At the B3LYP-D4/C-PCM level, the intermediate of the Si(OH)2F-OSi(OH)3 + HF reaction (SiO2 cluster model, Si–O cleavage, in water) (no further explicit waters, etchant at 1 mol/L, associative path; at this point: adduct) shows a Si–O distance to the leaving group of 1.632 Å.
At the rev-vdW-DF2//r2SCAN+rVV10 level, the etch step (*O)2Si(OH)2 + H2O(g) → (*O)Si(OH)3 + *OH (H2O breaking the Si-O back bond, with a neighbouring group of the surface as the proton's relay; once the site has reacted with 1 H2O) on α-cristobalite SiO2(101) surface with 4.9 single silanols/nm² (cell area 1.63 nm²) (remark: r2SCAN+rVV10 missed its lab check on barriers; a higher saddle may lie on the way) shows an E_a (from the adsorbed state) of 1.85 eV, a transition state energy E_TS referenced to the free reactants of 1.19 eV and a reverse activation energy of 1.29 eV.
According to HSE06 ΔSCF on r2SCAN+rVV10 geometries, a Cl atom (in Cl3W; bonded to W; accepting an H bond from O; one of 3 alike) of the adsorbed product of the step O-H* + O-WCl4* → (O)2WCl3* + HCl (earlier: WCl5 binds at O-H and loses Cl as HCl) on hydroxylated α-Al2O3(0001) (15.3 bridging OH/nm²) (at a coverage of 0.73/nm²) (remark: its lab check passed, but had no case like this; the product may have lower forms; less sure, as electrons probably drifted into a level that the hole pulls down) has a Cl 2p3/2 core ionization energy (relative to the vacuum level of the surface with no adsorbate, calibrated using one experimental peak) of 202.36 eV.
At the r2SCAN meta-GGA level, an O atom (bonded to 1 In and 2 Zn; to 1 In and 3 Zn without the defect; 3.09 Å from the defect) at an O vacancy holding two H (charge 0; as two H on metals; the missing O was bonded to 2 In and 2 Zn; nearest metals In at 2.2 Å, In at 2.2 Å, Zn at 2.4 Å, Zn at 3.1 Å and Zn at 3.1 Å) in amorphous 2:1:3 indium-gallium-zinc oxide (remark: such values missed their lab check; a learned potential made the glass) shows a C_Q(¹⁷O) of 5.07 MHz and a η (EFG) of 0.43.
At the optB88-vdW//rev-vdW-DF2 level, the reaction Hf(NH3)Cp2* → Hf(NH2)Cp2* + H* on Hf/N-terminated HfN(100) (remark: the same calculation in rev-vdW-DF2 missed its lab check; the barrier may be far too high, as the path may not begin at the reactant's lowest pose; DFT didn't follow the whole path) shows an activation energy from the adsorbed reactant of 1.29 eV.
At the PBEsol on HSE06 geometries level, interstitial H (charge -1; 2.1 Å into the 4H-SiC from the interface at the C face (000-1) of 4H-SiC; nearest its centre are H at 0.0 Å, C at 1.1 Å and C at 1.9 Å) in a stack of N-incorporated SiO2 on the polar surfaces of 4H-SiC (remark: atoms' shifts narrowly missed their lab check; one small model of the interface) shows an initial-state shift in the 1s binding energy of one carbon atom caused by the defect centered 1.1 Å away of -2.80 eV, an initial-state shift in the 1s binding energy of one carbon atom caused by the defect centered 1.9 Å away of -1.65 eV, an initial-state shift in the 2p binding energy of one silicon atom caused by the defect centered 2.1 Å away of -0.26 eV, a defect-induced Si 2p BE shift without final-state effects (one atom 2.2 Å from the defect center, lower signed value of the 2 site types there) of -0.57 eV, a change in Si 2p binding energy on introducing the defect (initial-state model, single atom, higher in value of 2 kinds of site 2.2 Å from the defect centre) of -0.42 eV and a defect-induced C 1s BE shift without final-state effects (one atom 2.4 Å from the defect center, lower signed value of the 2 site types there) of -0.69 eV.
According to rev-vdW-DF2//r2SCAN+rVV10, the ligand transfer F* + AlCl3 → Cl* + AlFCl2, which hands Cl to a top Li atom (originally bonded to 5 F) on LiF surface with (100) orientation (1.18 nm² supercell) (remark: r2SCAN+rVV10 missed its lab check on barriers; a higher saddle may lie on the way; a lower path may exist) has an E_a from the adsorbed state of 0.92 eV, an apparent activation barrier relative to the separated reactants of -0.68 eV, an energy barrier of the back reaction from the adsorbed products of 0.70 eV and a largest cumulative energy rise from any state to a later one on the reaction and desorption pathway of 1.72 eV.
According to ωB97M-V/SMD//B3LYP-D4, the first transition state in the aqueous cleavage of the Ge-O bond of Ge(OH)3-OSiH3 (a cluster model of SiGe's oxide) by HF (2 further explicit waters, etchant at 1 mol/L, associative path; at this point: Ge-F forms and H transfer) has a Wiberg bond index of the Ge–O bond to the leaving group of 0.69, a partial charge on the central Ge from IAO population analysis of 1.77 e, a leaving-oxygen IAO charge of -0.99 e and a bond order (Wiberg) of the nascent Ge–F bond of 0.15.
At the r2SCAN meta-GGA level, antipolar orthorhombic Pbca ZrO2 with a titanium cation fraction of 12.5% (epitaxial constraint: polar phase (001), biaxial strain 0%, orientation of lowest energy for this phase, 1 SQS, Zr28Ti4O64) (remark: not checked against measurements) shows an energy relative to the polar orthorhombic Pca2_1 film of 7.1 meV per formula unit.
At the DD-RSH-CAM level, Nb on Si's site in Si2CN4 in Aea2 shows a shortest Nb–N separation, defect charge -2 of 1.89 Å, a niobium displacement from the lattice site in the -2 charge state of 0.77 Å, a shortest Nb–N separation, defect charge -3 of 2.03 Å and a niobium displacement from the lattice site in the -3 charge state of 0.33 Å.
At the HSE06 (partly with r2SCAN force constants) + T-matrix and Boltzmann transport level, an Ag dopant on a Ge site (Ag_Ge) in zinc-blende Ge0.5Si0.5 (ordered model, q = -1, without phonon-carrier scattering) (remark: the same calculation in r2SCAN missed its lab check on dopants that give free carriers; rough, as it's largely extrapolated to long waves; rough, as its electronic state depends on the k-points; the real, disordered material conducts heat much less well; the force constants are rough) shows a κ_L at 300 K with 1 × 10²¹ defects/cm³ of 9.60 W/(m K).
According to harmonic transition-state theory on r2SCAN+rVV10//rev-vdW-DF2, the reaction AlI3* → AlI2* + I* on Al-terminated θ-CuAl2(001) precovered with 1.1 iPr-amd per nm² (1.83 nm² cell, iPr-amd: N,N'-diisopropylacetamidinate) (remark: the same calculation in rev-vdW-DF2 missed its lab check on clean surfaces' barriers; the surface itself rearranges; the layer rearranges into a higher form than its reference, and a lower one may exist; may be too fast, as any rise to the separated fragments isn't counted) has a log10(k_f/s⁻¹) at 200 °C of 10.4, a log10(k_f/s⁻¹) at 300 °C of 10.8, a log10(k_f/s⁻¹) at 400 °C of 11.1 and a log10 of the reactive sticking coefficient at 300 °C, neglecting site blocking by the layer of 0.0.
According to DFT (PBEsol), Ti diffusion along the symmetric tilt grain boundary of hcp Ru with boundary plane (11-24) and tilt axis [1-100] (remark: the same calculation in r2SCAN missed its lab check) has a ΔE_seg (reference: most stable solute site in bulk Ru, negative = segregation favored) of -0.43 eV.
According to r2SCAN+rVV10, the reaction Si-N-H* + Si2Cl6 → Si-N-Si(SiCl3)Cl2* + HCl (next cycle's ligand exchange; following N-H* + SiCl4 → N-SiCl3* + HCl and then N-SiCl3* + NH3 → N-SiCl2(NH2)* + HCl and then N-SiCl2(NH2)* + NH3 → N-SiCl(NH2)2* + HCl and then N-SiCl(NH2)2* + NH3 → N-Si(NH2)3* + HCl; the grafted Si is bonded to one NH of the surface; SiCl3 = trichlorosilyl) on β-Si3N4(0001) with NH2 at 6.0 × 10¹⁴ cm⁻² and NH at 6.0 × 10¹⁴ cm⁻² (cell area 1.50 nm²) has a Hirshfeld charge on the reacting H atom in the transition state of 0.06 e, a Hirshfeld charge on the reacting Si atom in the transition state of 0.32 e, a Hirshfeld charge on the reacting Cl atom in the transition state of -0.22 e, a highest occupied level of the slab relative to the vacuum level after the reaction and removal of any gaseous product of -5.04 eV and a lowest unoccupied eigenvalue of the final-state slab (E_vac = 0, any gas-phase product removed) of -1.62 eV.
At the rev-vdW-DF2 level, the reaction SiHCl3* → SiHCl2* + Cl* on Si-terminated NiSi2(111) precovered with 8.7 Cl per nm² (1.15 nm² cell) (remark: this method missed its lab check on clean surfaces' barriers; the surface itself rearranges; the barrier may be too high, as the path starts above the reactants' lowest state; the layer rearranges into a higher form than its reference, and a lower one may exist) shows an activation energy from the adsorbed reactant of 2.85 eV.
According to r2SCAN+rVV10//rev-vdW-DF2, the bond scission of adsorbed SiH2Br2 that gives SiHBr2* and H* on tungsten (110) (remark: the same calculation in rev-vdW-DF2 missed its lab check; it probably has a faster way to split; the saddle is mainly another motion than the bond's breaking; further bonds break past the saddle) has an activation energy from the adsorbed reactant of 0.24 eV and an apparent activation energy relative to the gas-phase reactant of -3.07 eV.
According to DFT-LDA, perovskite SrHfO3:Sc,F (1 Sc_Hf + 1 F_O per 8 f.u.) (most stable configuration found, fully relaxed, P1 symmetry, pseudocubic a ≤ b ≤ c) (remark: the same calculation in r2SCAN+rVV10 missed its lab check) has a soft-mode wavenumber along b of 238 1/cm, a soft-mode fraction of the ionic dielectric tensor component ε_ion,bb of 0.18 and a ratio of the soft-mode dielectric strength to the ionic permittivity along c of 0.10.
At the PBE0-D3(BJ) on r2SCAN+rVV10 geometries level, the reaction Na-O + NH3 → Na-NH2 + H-O of one molecule with one Na-O bond in Na2Si2O5 in the amorphous state (at a representative 2.28 Å Na–O bond, with the attacked Na coordinated by 5 O, and the leaving O by 1 Si and 3 Na at 86°, 99° and 134° to that bond) (remark: barely checked against measurements; a learned potential made the glass; other bonds change too; probably about 0.2 eV too low, to judge by coupled cluster on molecules; the search is unsure in glasses with a metal; includes a lasting rearrangement of the glass) shows a reaction barrier measured from the free molecule and the empty glass of 1.68 eV.
At the r2SCAN meta-GGA level, the 12 O atoms (those within 4 Å of the defect) at an O vacancy (charge +2; the missing O was bonded to 1 In and 2 Zn; nearest metals In at 2.2 Å, Zn at 2.3 Å, Zn at 2.5 Å, In at 3.2 Å and In at 3.7 Å) in amorphous In-Zn oxide (In:Zn = 5:1) (remark: not checked against measurements; a learned potential made the glass; without the cell's charged background, about 0.2 eV higher per unit of positive charge) shows an initial-state ⟨E_B(defect) − E_B(no defect)⟩ for the O 1s level of the same atoms of 0.16 eV.
At the r2SCAN+rVV10//rev-vdW-DF2 level, the decomposition of chemisorbed or physisorbed CHC to surface-bound C2 and H on Al/Ru-terminated RuAl(110) (remark: the same calculation in rev-vdW-DF2 missed its lab check; the slab's lower magnetic state isn't used) shows an activation energy from the adsorbed reactant of 1.20 eV.
At the r2SCAN-D4/SMD//B3LYP-D4 level, the aqueous cleavage of the Zr-O bond of ZrF3-OZr(OH)3 (a cluster model of ZrO2) by water (3 further explicit waters, in pure water, hydrolysis) (remark: this method missed its lab check; the change with temperature is unreliable; the metal has fewer neighbors than in many solids, so may react far more easily than its film; the metal may hold too few waters; ωB97M-V's barriers on metals are below measured ones; forms with a further bridge, which can be much lower, were left out) shows a log10 of the reaction rate per bond in 1/s from the Eyring equation for pure water at 80 °C of 6.0 and a log10 of the reaction rate per bond in 1/s from the Eyring equation for pure water at 160 °C of 7.4.
According to HSE06 hybrid DFT, Ca on Hf's site next to N on O's site in monoclinic HfO2 in P21/c (charge +2, spin 1/2, on the O site with 3 Hf at a mean 2.08 Å, about C1 symmetry, nucleus: Hf with 7 O at 2.05 to 2.22 Å and 1 N at 2.60 Å, 2.6 Å from the atom with the most spin) has a spin density integrated over the atom's Voronoi cell of 0.012 electrons and a d-projected spin magnetization within the atom's PAW sphere of 0.009 electrons.
At the r2SCAN ΔSCF level, amorphous 1:4:1 indium-gallium-zinc oxide (defect-free, melt-quenched sample 3) (remark: such values missed their lab check; a learned potential made the glass) shows a Δ[E_B(O 1s) − E_B(In 3d)] (mean binding energies, relative to crystalline In2O3) of 0.21 eV, a change in the site-averaged binding-energy spacing ΔE_B(O 1s − Ga 2p) on going from crystalline β-Ga2O3 to the sample of -0.13 eV and a Δ[E_B(O 1s) − E_B(Zn 2p)] (mean binding energies, relative to crystalline ZnO) of -0.22 eV.
According to harmonic transition-state theory on rev-vdW-DF2, the reaction Ni(CH3N(CH3)CH2C(CH3)O)(dmap)* → Ni(dmap)* + CH3N(CH3)CH2C(CH3)O* on Al-terminated NiAl(100) (dmap: 1-dimethylamino-2-propoxide) (remark: this method missed its lab check on barriers; close to its periodic image, so may depend on the cell's size; an earlier saddle may be higher) has a log10(k_f/s⁻¹) at 200 °C of 7.0, a log10(k_f/s⁻¹) at 300 °C of 8.1 and a log10(k_f/s⁻¹) at 400 °C of 8.8.
According to rev-vdW-DF2, SiH3 adsorbed on the O-precovered (12.9 nm⁻²), Si-terminated (112) surface of tetragonal WSi2 (supercell area of 1.24 nm²) (remark: this method missed its lab check on clean surfaces; the surface itself rearranges; may include a further rebuilding of the surface) has a formation energy w.r.t. SiH4(g) + H2(g) of -0.21 eV.
At the HSE06-D3(BJ)//r2SCAN+rVV10 level, the etch step (*C)3Si• + CHF3(g) → (*C)3SiF + CHF2(g) (the dangling bond taking F from CHF3) on H/4H-SiC(0001) at a coverage of one H on every surface Si site (cell area 0.98 nm²) (remark: not checked against measurements; on the hexagonally stacked one of this polytype's two terraces) shows a reactant adsorption energy (negative if bound) of -0.14 eV, an E_rxn (non-interacting products minus non-interacting reactants) of -1.10 eV, an energy change on forming the adsorbed products from the separated reactants of -1.24 eV and a desorption energy E_des of the volatile product of 0.14 eV.
According to r2SCAN+rVV10, the band of the Si-H stretch of SiH3 bonded to O (the highest in wavenumber of 3 such; one mode per cell) at the reacting site after the step O-H* + SiH3(NiPr2) → O-SiH3* + HNiPr2 on amorphous InGaZnO4 with 6.9 OH/nm² (1.2 nm² surface cell) (remark: not checked against measurements; one small patch, and a learned potential made the glass; the product may have lower forms) has an IR intensity per cell with the field normal to the surface of 35 km/mol.
According to dielectric-dependent r2SCAN hybrid on r2SCAN geometries, interstitial H at the perfect 60° dislocation in C in Fd-3m (Burgers vector 1/2⟨110⟩, line along ⟨110⟩, glide plane (111), core structure: glide set, with a 5/7 ring and its core atoms paired along the line, one defect per 10.1 Å of line) (remark: the same calculation in r2SCAN missed its lab check in Si) has a defect–dislocation interaction energy at defect charge q = 0, with attraction counted as positive of 4.21 eV.
At the B3LYP-D4/C-PCM level, the first intermediate in the aqueous cleavage of the Si-H bond of SiH(NH2)2-H (a cluster model of hydrogen-rich nitride or polysilazane) by HF2⁻ (3 further explicit waters, etchant at 1 mol/L, associative path; at this point: adduct) shows a Si–H distance to the leaving group of 1.486 Å, a Si–F distance to the incoming group of 1.731 Å and a bond angle between the newly attached and departing groups of 92 °.
According to HSE06 on r2SCAN geometries, F-43m BP with [C_P] = 2.7×10²¹ cm⁻³ (6.25% of P sites) (periodically repeated neutral dopants, lattice constants fixed at the undoped r2SCAN values, no SOC) (remark: not checked against measurements) has a Fermi-surface band velocity as a fraction of the undoped band's, corrected for folding by the dopant superlattice of 1.01, a spectral weight of the unfolded band at the Fermi surface of 98 %, a C character of the band at the Fermi surface of 4.1 % and a fraction of the band on the replaced host atom prior to doping, at the Fermi surface of 3.6 %.
At the HSE06 hybrid DFT level, Na on Ca's site next to a vacancy of F in CaF2 in Fm-3m (in its lowest form at each charge) (remark: not checked against measurements) shows a (0/+) CTL above the VBM of 0.74 eV, a pressure coefficient of the energy separation from the VBM up to the (+1/0) level of -11 meV/GPa and a d(E_C − E_T)/dp, +1/0 level of 87 meV/GPa.
According to PBE0-D3(BJ) on r2SCAN+rVV10 geometries, the reaction Si-C + HBr → Si-Br + H-C of one molecule with one Si-C bond in amorphous SiOCN containing 11 atomic percent hydrogen (modeled as Si40O40N18C10H14) (mean of representative bonds, n = 3) (remark: the same calculation in r2SCAN+rVV10 missed its lab check on reaction energies; the glass is a bond-switching model; many such bonds gave no path) has a ΔE_r with respect to the isolated gas molecule and the empty glass host (exothermic if < 0) of 0.45 eV.